Calculated properties

r2SCAN run on titanium telluride (Ti₃Te) (Pm-3n, cubic), +2% uniaxial strain along [001] finished: theoretical density = 6.416 g/cm^3, mean nearest-neighbour (NN) spacing = 2.658 Å, shortest bond length from Te to its first coordination sphere = 2.887 Å, longest Te–neighbour distance in the first coordination sphere = 2.934 Å, average strain perpendicular to the loading direction = -0.502 %
HSE06 run on strontium hafnium lead oxide (SrHfPb₂O₆) (F-43m, cubic) finished: theoretical density = 8.970 g/cm^3, mean nearest-neighbour (NN) spacing = 2.229 Å, a = 8.315 Å, average Sr-site bond length (12 nearest neighbors) = 2.940 Å
r2SCAN run on intermetallic Co₂Ni₁₂CuAg (Cmmm, orthorhombic) finished: theoretical density = 9.313 g/cm^3, mean nearest-neighbour (NN) spacing = 2.444 Å, a = 6.971 Å, lattice constant b = 10.05 Å, c = 5.056 Å, average Co-site bond length (12 nearest neighbors) = 2.506 Å
PBEsol run on intermetallic Pu₂Ir (P-62m, hexagonal) finished: theoretical density = 16.99 g/cm^3, mean nearest-neighbour (NN) spacing = 2.885 Å, a = 7.465 Å, c = 4.134 Å
PBEsol run on platinum silver palladium silicide (Pt₄AgPdSi₂) (Cm, monoclinic) finished: theoretical density = 14.76 g/cm^3, mean nearest-neighbour (NN) spacing = 2.396 Å, a = 7.705 Å, lattice constant b = 7.759 Å, c = 5.446 Å, β angle of the conventional unit cell = 133.5 degrees
r2SCAN run on Sc3Au2Zn4 (C2/m) finished: theoretical density = 8.307 g/cm^3, mean nearest-neighbour (NN) spacing = 2.656 Å, a = 9.892 Å, lattice constant b = 4.400 Å, c = 8.254 Å, β angle of the conventional unit cell = 118.4 degrees
r2SCAN run on IrSb2 (Fm-3m) finished: theoretical density = 10.78 g/cm^3, mean nearest-neighbour (NN) spacing = 2.794 Å, a = 6.452 Å, average Sb-site bond length (4 nearest neighbors) = 2.794 Å [experiment: IrSb2 (arsenopyrite, P21/c): density 11.17 g/cm³ (298 K)]
r2SCAN run on gamma′-Pt₃Al, +0.8% biaxial strain in the (110) plane finished: theoretical density = 17.10 g/cm^3, mean nearest-neighbour (NN) spacing = 2.733 Å, shortest bond length from Pt to its first coordination sphere = 2.733 Å, longest Pt–neighbour distance in the first coordination sphere = 2.773 Å, ε_⊥ (normal to the (110) plane) = -0.655 % [experiment: unstrained Pt3Al (phase not stated): density 17.453 g/cm³ (X-ray)]
r2SCAN run on intermetallic Cu₂InBi₃ (Amm2, orthorhombic) finished: theoretical density = 9.811 g/cm^3, mean nearest-neighbour (NN) spacing = 2.818 Å, a = 3.317 Å, lattice constant b = 5.040 Å, c = 17.59 Å, avg. 1NN shell distance (Cu site) = 2.966 Å
r2SCAN run on intermetallic TaPt₃ (Pm-3m, cubic) finished: theoretical density = 20.26 g/cm^3, mean nearest-neighbour (NN) spacing = 2.811 Å, a = 3.975 Å, average Pt-site bond length (12 nearest neighbors) = 2.811 Å
HSE06+D3 run on C₁₀H₁₂N₂O₈Se₂ (P-1, triclinic) finished: theoretical density = 1.968 g/cm^3, mean nearest-neighbour (NN) spacing = 1.222 Å, a = 6.894 Å, lattice constant b = 7.203 Å, c = 8.166 Å, average Se-site bond length (3 nearest neighbors) = 1.615 Å
r2SCAN+D3(BJ) run on C₁₂H₁₂Cl₄AuN₂ (P-1, triclinic) finished: theoretical density = 2.420 g/cm^3, mean nearest-neighbour (NN) spacing = 1.308 Å, a = 6.772 Å, lattice constant b = 7.307 Å, c = 8.312 Å, average Au-site bond length (4 nearest neighbors) = 2.441 Å
r2SCAN run on Au (Fm-3m, cubic), -1.2% uniaxial strain along [110] finished: theoretical density = 18.65 g/cm^3, mean nearest-neighbour (NN) spacing = 2.883 Å, shortest bond length from Au to its first coordination sphere = 2.883 Å, longest Au–neighbour distance in the first coordination sphere = 2.929 Å, average strain perpendicular to the loading direction = 0.516 % [experiment: unstrained Au (fc cubic, Fm-3m): density 19.3 g/cm³ (293 K)]
r2SCAN run on V5RhIn2 (P-4m2) finished: theoretical density = 8.106 g/cm^3, mean nearest-neighbour (NN) spacing = 2.514 Å, a = 4.915 Å, c = 4.980 Å, average In-site bond length (12 nearest neighbors) = 2.760 Å
r2SCAN run on ordered Sn₀.₅Ge₀.₅ (F-43m, cubic) finished: theoretical density = 5.521 g/cm^3, mean nearest-neighbour (NN) spacing = 2.654 Å, a = 6.129 Å, min. NN distance for Sn = 2.654 Å
r2SCAN run on K₂CP₂ (I4/mmm, tetragonal) finished: theoretical density = 1.333 g/cm^3, mean nearest-neighbour (NN) spacing = 2.302 Å, a = 6.453 Å, c = 9.101 Å, avg. 1NN shell distance (P site) = 1.646 Å